Calculated properties

crystal, symmetry, case, functional, remark, surface formation energy [J/m²]
monoclinic InZr2S4 (001) surface, No. 10, -, r2SCAN meta-GGA, -, 0.1
L12 MnNi3 (111) surface, No. 221, -, r2SCAN meta-GGA, -, 2.2
trigonal Li2ZrP2 (0001) surface, No. 164, -, r2SCAN meta-GGA, -, 0.4
DyCu4Zn2, I4/mmm, (101) surface, r2SCAN meta-GGA, -, 1.5
AgZnGaSe3, Cm, (001) surface, r²SCAN+rVV10, -, 0.6
orthorhombic Li2MnGeO4 (010) surface, No. 31, -, r²SCAN+U, -, 0.5
SrMnSb2, P4/nmm, (001) surface, r2SCAN meta-GGA, -, 1.0
hexagonal ScHf (11-22) surface, No. 187, -, r2SCAN meta-GGA, -, 1.8
orthorhombic LiCaTa2O6F (011) surface, No. 74, -, r2SCAN meta-GGA, -, 1.1
orthorhombic Zn2Sn2SbP3 (001) surface, No. 17, -, r2SCAN meta-GGA, may be polar, 0.8
rhombohedral NaTaN2 (10-14) surface, No. 166, -, r²SCAN+rVV10, -, 1.1
sodalite-type Ca4Al6O13 (110) surface, -, -, r2SCAN meta-GGA, may be polar, 1.6
orthorhombic Ba4P2O (110) surface, No. 64, -, r2SCAN meta-GGA, -, 0.6
tetragonal Tm2MgGe2 (310) surface, No. 127, -, r2SCAN meta-GGA, -, 1.3
NiAs-type PdTe (20-21) surface, -, -, r2SCAN meta-GGA, -, 0.5
tetragonal Sn4S5 (110) surface, No. 87, -, r²SCAN+rVV10, -, 0.2
trigonal Ti4NbGe3 (2-1-12) surface, No. 162, -, r2SCAN meta-GGA, -, 1.9
monoclinic Fe5B2 (10-1) surface, No. 15, -, r²SCAN+rVV10, -, 3.1
monoclinic Ba5YO6 (131) surface, No. 12, -, r²SCAN+rVV10, -, 0.5
cubic Cd4TeSe3 (210) surface, No. 215, -, r²SCAN+rVV10, -, 0.6
monoclinic RbSr2BiO5 (001) surface, No. 14, -, r²SCAN+rVV10, -, 0.7
monazite-type LaAsO4, P21/c, (010) surface, r2SCAN meta-GGA, -, 0.6
tetragonal Hg3BeSe4 (101) surface, No. 121, -, r2SCAN meta-GGA, -, 0.3
tetragonal LiCuIn2Te4 (101) surface, No. 82, -, r2SCAN meta-GGA, -, 0.4